According to PET-OMat-S (machine-learned potential), Pt2Pd2In [Immm] (remark: without LO-TO splitting) has an ω_max(Γ) of 182 cm^-1.